| formula | case | method | remark | desorption energy of the etch product [eV] |
|---|---|---|---|---|
| six-coordinate site of α-AlF3(01-12) | reaction Al(acac)3* → Al vacancy + Al(acac)3(g) at a top Al atom (originally bonded to 6 F), 1.92 nm² supercell | HSE06-D3(BJ)//r²SCAN+rVV10 | not checked against measurements; a state may be metastable; crowded by its periodic images | 4.57 |